crystal; space group; system; functional; remark; result
gas-phase dissociation Ta(NtBu)(NEtMe) → Ta(NEtMe) + NtBu; -; -; PBE0-D3(BJ)//ωB97X-D3(BJ); not checked against measurements; energy required to break the bond at T = 0 K 5.83 eV
dissociative electron ionisation of an isolated GaHBr molecule into GaH⁺, atomic bromine and 2 outgoing electrons; -; -; CCSD(T)//ωB97X-D3(BJ); not checked against measurements; thermochemical threshold at 0 K 10.77 eV
an isolated pair of neutral Sb and Pb atoms; -; lowest electronic state found, relative to the separate atoms; scalar-relativistic r2SCAN; not checked against measurements; "interaction potential at an internuclear distance of 0.9 Å 577.0 eV; interaction potential at an internuclear distance of 1 Å 366.4 eV; interaction potential at an internuclear distance of 1.1 Å 233.9 eV"
elementary step AlHBr* + * → AlBr* + H* on Mo(110); -; -; RPBE//rev-vdW-DF2; "a bond is so stretched that an adsorbate may be little more than its pieces; the top lies below the separated reactants or products"; E_a from the adsorbed reactant -0.17 eV
(101) surface of α-cristobalite SiO2 with a single-silanol density of 4.9 nm⁻²; -; Ta atom (bonded to 5 F, and to O of the surface) of intact adsorbed TaF5, at a coverage of 0.61/nm²; PBEsol ΔSCF on r2SCAN+rVV10 geometries; "not checked against measurements; less sure, as electrons probably drifted into a level that the hole pulls down; less sure for a transition metal in a compound"; XPS chemical shift of Ta 4f7/2 vs. Ta bonded to 5 F in TaF5(g) -1.39 eV
SiO2 on Si0.75Ge0.25(110) pseudomorphic to Si; -; Si dangling bond (backed by three Si, a centre of the Pb family) near the interface, 0.9 Å into the Si0.75Ge0.25 from interface 1, total charge 0, reaction: Si• + H2 → Si-H + H; r2SCAN + transition-state theory with a kT/h prefactor; "one path at one site in one model; the released atom ends up bonded, not free; the reactants have a lower arrangement; the same calculation in HSE06 missed its lab check"; "log10 k_f (k_f in s⁻¹, ZPE-corrected) at 125 °C 3.8; log10 k_f (k_f in s⁻¹, ZPE-corrected) at 400 °C 7.7"
perovskite CaTiO3:Ga,F (1 Ga_Ti + 1 F_O per 8 f.u.); -; zero-stress geometry in P1, lowest-energy atomic arrangement found, axes chosen so that a_pc ≤ b_pc ≤ c_pc; DFT-LDA; the same calculation in PBEsol on the r2SCAN+rVV10 structure missed its lab check; "high-frequency dielectric constant along a 5.84; high-frequency dielectric constant along b 5.89; c-axis electronic dielectric constant 5.74"
gas-phase dissociation BF3(NHMe2) → BF2(NHMe2) + F; -; -; PBE0-D3(BJ)//ωB97X-D3(BJ); not checked against measurements; energy required to break the bond at T = 0 K 7.14 eV
gaseous GeCl3(OiPr)⁺; -; doublet, cation of: trichloro(isopropoxy)germane; ωB97X-D3(BJ); the ion is at best metastable; "highest Hirshfeld atomic spin density on any Cl atom 0.01; OiPr spin population (Hirshfeld) 0.97"
fluorinated α-Al2O3(1-102), with 8.2 terminal F and 8.2 bridging F per nm²; -; etch step *AlF3 + HF(g) → *AlF3-F + H (on 1 O) (HF splitting its H-F bond), 1.22 nm² supercell; r2SCAN+rVV10; "the saddle covers only a later part of the step; the surface is metastable, as it has a lower form"; change in the slab's outward dipole per simulation cell on going from the unreacted surface to the saddle point 0.52 e Å
a-InGaZnO4; -; "O atom (bonded to 1 In, 1 Ga and 1 Zn; to 2 In, 1 Ga and 1 Zn without the defect; 3.05 Å from the defect) at interstitial H (charge -1; as a hydroxyl; nearest metals Zn at 2.3 Å, Zn at 2.5 Å, Zn at 2.6 Å, In at 2.7 Å and Ga at 3.3 Å)"; LAK on r2SCAN geometries; "such values missed their lab check; a learned potential made the glass; it may ionize in a larger cell; metals trap two of the electrons, and in HSE06 such forms are almost never as stable as charge +1"; ¹⁷O quadrupolar coupling constant C_Q 4.82 MHz
LuAl3; #221; off-stoichiometric, +0.2 at.% Al; PBEsol + dilute-defect thermodynamics; "the same calculation in r2SCAN missed its lab check on diffusion in compounds; a lower path may exist"; "apparent activation energy for diffusion by the Lu vacancy mechanism at 300 °C, including vacancy formation and migration 3.77 eV; effective activation energy for diffusion via the Al antisite-vacancy pair at 300 °C (formation + migration) 3.47 eV; Q_eff for diffusion via divacancies at 300 °C, E_f + E_m 3.74 eV; Q_eff (300 °C, Lu interstitial, formation + migration) 5.52 eV"
ZrAs; Fm-3m; r2SCAN structure; PBEsol + Boltzmann transport with a constant relaxation time; "the same calculation in r2SCAN missed its lab check on Hall coefficients for a constant mean free path; the lattice has imaginary phonons at 295 K in one or more functionals"; ordinary Hall effect (OHE) coefficient at 295 K (weak field, negative for electrons) -1.95 ×10⁻¹⁰ m³/C
180° domain wall on (010) in polar orthorhombic (Pca21) Hf0.500Zr0.500O2; -; phase flip of the tetragonal pattern, polar layers coincident across the wall, Pbca-like local stacking, a single random decoration of 168 lattice sites; PBEsol on r2SCAN+rVV10 geometries; not checked against measurements; "domain wall energy -21 mJ/m²; mean barrier for the wall to move one step, held flat (with oxygen crossing the cation plane) 232 mJ/m²"
ZrHfO4; #7; vacancy–hydrogen complex (V_Hf–H_i), polar orthorhombic phase, Hf and Zr in alternate (001) planes, charge -1, atom: O with 1 H at 0.98 Å and 2 Zr at 2.09 to 2.17 Å, 1.0 Å from the defect; r2SCAN ΔSCF; such values missed their lab check; "O 1s core-level shift relative to the same site in the perfect crystal 1.22 eV; O 1s XPS chemical shift vs. the mean of all oxygen sites in the defect-free crystal 1.00 eV; initial-state component of the oxygen 1s XPS chemical shift, referenced to the same crystallographic site in the defect-free host 0.52 eV; ΔE_B(O 1s) due to final-state effects (vs. the same site in the pristine host) 0.70 eV"
Rh2Si; #62; silicon self-interstitial, Rh-site Si-Rh dumbbell, lowest-energy of those found; RPBE + dilute-defect thermodynamics; not checked against measurements; "apparent defect formation energy at 300 °C, stoichiometric composition 3.65 eV; effective formation energy at 300 °C with 0.2 at.% excess Rh 4.54 eV; effective formation energy at 300 °C with 0.2 at.% excess Si 1.95 eV"
dissociative electron capture by gaseous HfClBr3 to give HfBr3 + Cl⁻; -; -; B2GP-PLYP-D3(BJ)//ωB97X-D3(BJ); not checked against measurements; thermochemical threshold at 0 K 1.75 eV
PdZr2H2; #139; at the r2SCAN equilibrium geometry; LAK + Boltzmann transport with a constant relaxation time; the same calculation in r2SCAN missed its lab check on Hall coefficients for a constant mean free path; "normal Hall coefficient at 295 K (low field along a, negative for n-type conduction) -0.801 ×10⁻¹⁰ m³/C; initial slope dρ_H/dB of the ordinary Hall resistivity at 295 K for B ∥ c (negative if electron-like) 0.369 ×10⁻¹⁰ m³/C; orientation-averaged normal Hall coefficient at 295 K (low field, negative for n-type conduction) -0.411 ×10⁻¹⁰ m³/C"
Ga in place of one Si atom in the top plane of the Si-terminated NiSi2(111) surface; -; -; rev-vdW-DF2; -; "Ga height above the topmost atoms of the clean surface 0.20 Å; off-center displacement of Ga 0.20 Å; minimum Ga–Ni interatomic distance 2.44 Å; minimum Ga–Si interatomic distance 2.75 Å; Ga Bader charge 0.34 e; maximum relaxation distance of any host atom 0.04 Å"
amorphous In-Zn mixed oxide with a molar In-to-Zn ratio of 2:1; -; "O atom (bonded to 2 In and 2 Zn; 3.86 Å from the defect) at an O vacancy holding one H (charge -1; as H on metal; the missing O was bonded to 3 In and 1 Zn; nearest metals Zn at 1.8 Å, In at 1.8 Å, In at 2.2 Å, Zn at 2.9 Å and In at 3.2 Å)"; r2SCAN meta-GGA; "such values missed their lab check; a learned potential made the glass; it may ionize in a larger cell; metals trap two of the electrons, and in HSE06 such forms are almost never as stable as charge +1"; "¹⁷O quadrupolar coupling constant C_Q 2.27 MHz; quadrupole asymmetry parameter η 0.45"
isolated neutral B–Al atom pair; -; lowest electronic state found, relative to the separated-atom limit; scalar-relativistic r2SCAN; not checked against measurements; "interaction potential at an internuclear distance of 0.7 Å 75.46 eV; interaction potential at an internuclear distance of 0.8 Å 49.75 eV; interaction potential at an internuclear distance of 0.9 Å 34.21 eV; interaction potential at an internuclear distance of 1 Å 23.88 eV; interaction potential at an internuclear distance of 1.1 Å 16.45 eV; interaction potential at an internuclear distance of 1.2 Å 10.93 eV"
dissociative electron capture by gaseous PbI4 to give PbI3 + I⁻; -; -; ωB97M-V//ωB97X-D3(BJ); not checked against measurements; thermochemical threshold at 0 K -1.41 eV
the gas-phase dissociative ionization e⁻ + SnH2(iPr) → SnH2 + iPr⁺ + 2 e⁻; -; -; B2GP-PLYP-D3(BJ)//ωB97X-D3(BJ); not checked against measurements; thermochemical threshold at 0 K 8.73 eV
bare W(110); -; "reaction Mo(NtBu)2(NMe2)2 → Mo(NtBu)(NMe2)2* + NtBu* (Mo(NtBu)2(NMe2)2 = bis(tert-butylimido)bis(dimethylamido)molybdenum) at a full inhibitor layer of acetylacetone (enol) (bound by Hacac → C5H7O2* + ½ H2; 2.7 per nm²), 1.48 nm² cell"; rev-vdW-DF2//r2SCAN+rVV10; "not checked against measurements; from a constrained structure, not a true saddle"; "ΔE_TS (vs. separated reactants) 7.89 eV; activation barrier from the adsorbed state 8.62 eV; change in transition-state energy on inhibition, inhibited minus uninhibited, most favourable site on each surface 12.34 eV"